formula  space group  method  largest lasting magnetic moment of any d shell in the paramagnetic regime [μB]  largest instantaneous d-shell magnetic moment [μB]  quasiparticle mass enhancement 1/Z
MgNi2In  P63/mmc  PBEsol+DMFT  0.086  0.934  1.338